Calculated properties

1. tetragonal SiWO5 in I4mm: HSE06@PBE theoretical E_g 3.58 eV
2. ZrSiC2 in R3m, +0.8% uniaxial strain along [0001]: DFT (PBEsol) directionally averaged hole effective mass (harmonic mean) 0.773 m0, strain energy 0.799 meV atom⁻¹, uniaxial stress (+ tensile, − compressive) 2.494 GPa